Task: estimate the ωB97X-D3(BJ) result for the gas-phase protolysis SiH(CH3)3 + PH3 → CH3Si(CH3)2PH2 + H2.
Answer: Si-P distance (new bond in the first product) 2.25 Å, Si-P Mayer bond order (new bond in the first product) 1.04, Hirshfeld charge on the Si in the first product 0.33 e, H-H distance (new bond in the second product) 0.76 Å and H-H Mayer bond order (new bond in the second product) 1.00